Calculated properties

formula & space group & case & functional & ²⁵Mg nuclear quadrupole coupling constant [MHz] & asymmetry parameter of the electric-field-gradient (EFG) tensor & site spin magnetisation (Voronoi-cell integration) [electrons] & s-orbital spin population in the atom's PAW sphere [electrons] & atomic p spin population ρ_p (PAW sphere) [electrons] & integrated d spin density inside the atomic PAW sphere [electrons] \\
\hline
MgO & Fm-3m & vacancy of O next to a vacancy of O, charge +1, spin 1/2, about D2h symmetry, nucleus: Mg with 5 O at 2.03 to 2.10 Å, with the most spin, mean of 4 alike & HSE06 & 4.81 & 0.02 & 0.097 & 0.005 & 0.006 & 0.003 \\